Calculated properties

When a 4-atom Ta cluster on Ti(0001) (lowest heaped or upright form) is calculated with DFT (PBEsol) (remark: the program warned about an electronic state; the slab's magnetism may be an artefact), the shortest Ta-Ta distance in the cluster is 2.50 angstrom, the min. distance to a surface titanium atom is 2.49 angstrom, the sum of the Hirshfeld spin moments of the cluster atoms is 0.0 Bohr magnetons and the cluster/support interaction energy with the isolated cluster kept at its adsorbed geometry (positive for attraction) is 13.65 eV. We ran CCSD(T)//ωB97X-D3(BJ) on the AlI + O⁻ channel of DEA to gaseous AlOI (remark: not checked against measurements) and found that its thermochemical threshold Eth(0 K) is 3.06 eV. When vacancy-assisted cobalt migration in W (Pm-3n) (substitutional on the W site, paired with V_W) is calculated with RPBE on r²SCAN geometries (remark: not checked against measurements), the diffusion barrier along [001] is 2.81 eV, the Em (3D), upper bound is 2.85 eV, the highest transition-state energy among the impurity hops, referenced to the ground-state impurity–vacancy complex is 2.31 eV and the solute–vacancy binding energy (positive = attractive) is 0.11 eV. When the reaction Hf(NEtMe)4 → C12H31HfN4* + H* (by C-H scission; Hf(NEtMe)4 = tetrakis(ethylmethylamido)hafnium) at a full inhibitor layer of (dimethylamino)trimethylsilane (bound by SiMe3(NMe2) → SiC5H14N* + ½ H2; 1.9 per nm²), less one molecule per cell, on Ru (0001), bare (1.57 nm² periodic slab model) is calculated with optB88-vdW//r²SCAN+rVV10 (remark: not checked against measurements; the inhibitors move aside, over an unknown barrier), the reaction energy from the separated reactants to the adsorbed products is -2.60 eV. We ran r²SCAN+rVV10 on wurtzite GaN with Zn on 4.17% of the cation sites and Nb on 2.08% of the cation sites (stress-free, one quasi-random Ga45Zn2NbN48 cell) (remark: this method missed its lab check) and found that its high-frequency relative permittivity ε∞ perpendicular to c is 5.54 and its ε∞ parallel to c is 5.74. We ran ωB97M-V//ωB97X-D3(BJ) on the gas-phase dissociative ionization e⁻ + La(iPrCp) → La⁺ + iPrCp + 2 e⁻ (remark: not checked against measurements; a ground state's spin is unsure; spin-contaminated; an atom's spin-orbit lowering may be too small) and found that its thermochemical threshold Eth(0 K) is 9.52 eV. When an arsenic monovacancy in zincblende AlAs (F-43m) (charge +3, atom: As with 4 Al at 2.39 to 2.51 Å, 4.1 Å from the defect) is calculated with HSE06 ΔSCF on r²SCAN geometries (remark: such values missed their lab check), the As 3d binding energy shift with respect to the pristine bulk is 1.02 eV. When a Cl atom (in Cl2Hf; bonded to Hf) of the adsorbed product of the step HfCl3* → HfCl2* + Cl* (earlier: HfCl4 dissociates at its bond to Cl) on pristine (-111) facet of m-ZrO2 (adsorbed at a surface density of 0.75 × 10¹⁴ per cm²) is calculated with r²SCAN ΔSCF on r²SCAN+rVV10 geometries (remark: its lab check passed, but had no case like this; the product may have lower forms), the Cl 2p3/2 core ionization energy (relative to the vacuum level of the surface with no adsorbate, calibrated using one experimental peak) is 204.00 eV.